First-principles data

| crystal | symmetry | theory | result |
|---|---|---|---|
| ZnGa2SnN4 | Pmm2, orthorhombic | GAM | VRH shear modulus G 80.42 GPa; aggregate Young's modulus Y (VRH) 199.6 GPa; ν (Hill average) 0.241; polycrystalline longitudinal elastic wave velocity vl 6.313 km/s; transverse sound velocity vt of the polycrystalline aggregate 3.688 km/s; Debye temperature ΘD from the average sound velocity 513.6 K |
| SrTiNiAs2 | I-4m2, tetragonal | DFT-HSE06 | VRH shear modulus G 29.41 GPa; aggregate Young's modulus Y (VRH) 77.47 GPa; elastic constant C11 128.4 GPa; elastic constant C12 50.73 GPa; elastic constant C13 48.68 GPa; elastic constant C33 91.72 GPa |
| YNi2Zn4 | P4_2/mnm, tetragonal | MACE-MPA-0 (machine-learned potential) | VRH shear modulus G 30.39 GPa; aggregate Young's modulus Y (VRH) 81.99 GPa; elastic constant C11 106.0 GPa; elastic constant C12 78.62 GPa; elastic constant C13 75.96 GPa; elastic constant C33 151.2 GPa |
| Pd11PtAl4 | Amm2 | PET-OMat-S (machine-learned potential) | VRH shear modulus G 56.66 GPa; aggregate Young's modulus Y (VRH) 152.2 GPa; highest zone-center phonon frequency of the computed cell 294.2 cm⁻¹; alloy formation enthalpy from the P4/mbm parent compounds Pt3Al and Pd3Al -4.192 meV/atom; ν (Hill average) 0.343; polycrystalline longitudinal elastic wave velocity vl 4.810 km/s |
| CoCu2Al4 | Cm | EAM (force field) | VRH shear modulus G 33.35 GPa; aggregate Young's modulus Y (VRH) 89.64 GPa; ν (Hill average) 0.344; polycrystalline longitudinal elastic wave velocity vl 5.416 km/s; transverse sound velocity vt of the polycrystalline aggregate 2.641 km/s; Debye temperature ΘD from the average sound velocity 361.5 K |
| NaLiCaBr4 | Cm, monoclinic | DFT-r2SCAN | VRH shear modulus G 7.28 GPa; aggregate Young's modulus Y (VRH) 18.92 GPa; alloy formation enthalpy from the C2/m parent compounds Li2CaBr4 and Na2CaBr4 10.89 meV/atom; ν (Hill average) 0.299; polycrystalline longitudinal elastic wave velocity vl 2.822 km/s; transverse sound velocity vt of the polycrystalline aggregate 1.512 km/s |
| Sc3Pd2Cu | P4/mmm, tetragonal | SevenNet-l3i5 (machine-learned potential) | VRH shear modulus G 23.16 GPa; aggregate Young's modulus Y (VRH) 64.70 GPa; elastic constant C11 140.7 GPa; elastic constant C12 88.96 GPa; elastic constant C13 88.55 GPa; elastic constant C33 128.8 GPa |
| Ni3AuInBi | P3m1, trigonal | SevenNet-0 (machine-learned potential) | VRH shear modulus G 11.62 GPa; aggregate Young's modulus Y (VRH) 33.77 GPa; elastic constant C11 141.2 GPa; elastic constant C12 120.4 GPa; elastic constant C13 99.14 GPa; elastic constant C33 168.3 GPa |
| InCl3 | C2/m | r2SCAN+D3(BJ) | VRH shear modulus G 9.24 GPa; aggregate Young's modulus Y (VRH) 23.50 GPa; ν (Hill average) 0.271 |
| MoCo2 | Cmcm, orthorhombic | SevenNet-l3i5 (machine-learned potential) | VRH shear modulus G 60.55 GPa; aggregate Young's modulus Y (VRH) 168.7 GPa; ν (Hill average) 0.393; polycrystalline longitudinal elastic wave velocity vl 5.956 km/s; transverse sound velocity vt of the polycrystalline aggregate 2.503 km/s; Debye temperature ΘD from the average sound velocity 365.6 K |
| AgAu3Al4S2Te6 | P1, triclinic | PET-OMAD-S+D3(BJ) (machine-learned potential) | VRH shear modulus G 14.81 GPa; aggregate Young's modulus Y (VRH) 39.59 GPa; highest zone-center phonon frequency of the computed cell 436.9 cm⁻¹; ν (Hill average) 0.337; polycrystalline longitudinal elastic wave velocity vl 3.002 km/s; transverse sound velocity vt of the polycrystalline aggregate 1.488 km/s |
| Ta8BP3 | P422 | PET-MAD-S 1.6 (machine-learned potential) | VRH shear modulus G 131.0 GPa; aggregate Young's modulus Y (VRH) 327.7 GPa; highest zone-center phonon frequency of the computed cell 502.2 cm⁻¹; alloy formation enthalpy from the I4/mcm parent compounds Ta2B and Ta2P -32.92 meV/atom; ν (Hill average) 0.251; polycrystalline longitudinal elastic wave velocity vl 5.212 km/s |
| CdZn4S5 | Imm2, orthorhombic | PET-OMAD-S (machine-learned potential) | VRH shear modulus G 29.91 GPa; aggregate Young's modulus Y (VRH) 78.80 GPa; ν (Hill average) 0.317; polycrystalline longitudinal elastic wave velocity vl 5.046 km/s; transverse sound velocity vt of the polycrystalline aggregate 2.610 km/s; Debye temperature ΘD from the average sound velocity 319.4 K |
| AlGa3Sb4O16 | C2 | SevenNet-l3i5 (machine-learned potential) | VRH shear modulus G 92.42 GPa; aggregate Young's modulus Y (VRH) 236.6 GPa; highest zone-center phonon frequency of the computed cell 736.9 cm⁻¹; alloy formation enthalpy from the Pnc2 parent compounds GaSbO4 and AlSbO4 0.585 meV/atom; ν (Hill average) 0.280; polycrystalline longitudinal elastic wave velocity vl 6.968 km/s |
| Rb2PdSSe | Imm2, orthorhombic | PET-OMAD-S (machine-learned potential) | VRH shear modulus G 15.76 GPa; aggregate Young's modulus Y (VRH) 40.46 GPa; ν (Hill average) 0.284; polycrystalline longitudinal elastic wave velocity vl 3.312 km/s; transverse sound velocity vt of the polycrystalline aggregate 1.820 km/s; Debye temperature ΘD from the average sound velocity 201.1 K |
| YPdCd | P-62m, hexagonal | PET-MAD-S 1.6 (machine-learned potential) | VRH shear modulus G 24.16 GPa; aggregate Young's modulus Y (VRH) 65.66 GPa; elastic constant C11 108.6 GPa; elastic constant C12 65.52 GPa; elastic constant C13 68.11 GPa; elastic constant C33 84.28 GPa |